First-principles data

Task: estimate the ωB97X-D3(BJ) result for gaseous NbCl4(OSiMe3) (name: tetrachloro(trimethylsiloxo)niobium).
Answer: largest chlorine–niobium–oxygen bond angle 113 °